Calculated properties

Q: What does PBEsol ΔSCF on r2SCAN+rVV10 geometries give for a surface O atom (bonded to Si, and to Ta of the adsorbate; 0.3 Å below the adsorbate-free surface's top heavy atom) beside the adsorbed product of the step O-TaCl4* + H2O → O-TaCl3(OH)* + HCl (earlier: TaCl5 binds at O-H and loses Cl as HCl) on OH-terminated α-cristobalite SiO2(101) bearing 4.9 single Si–OH groups per square nanometer (coverage 0.61 × 10¹⁴ cm⁻²) (remark: its lab check passed, but had no case like this; the product may have lower forms)?
A: The O 1s BE (vs. E_vac of the adsorbate-free surface, one-point calibration to experiment) is 537.71 eV and the ΔBE(O 1s) vs. the substrate peak is -0.23 eV.

Q: What does HSE06 ΔSCF on r2SCAN+rVV10 geometries give for a surface O atom (bonded to H and Al, and to Ga of the adsorbate; 0.6 Å below the adsorbate-free surface's top heavy atom) beside intact adsorbed GaEt3 on a-Al2O3 functionalized with OH at 7.2 groups/nm² (coverage 0.90 × 10¹⁴ cm⁻²) (remark: its lab check passed, but had no case like this; one small patch, and a learned potential made the glass; the surface is metastable, as it has a lower form)?
A: The O 1s BE (vs. E_vac of the adsorbate-free surface, one-point calibration to experiment) is 536.95 eV and the ΔBE(O 1s) vs. the substrate peak is 0.96 eV.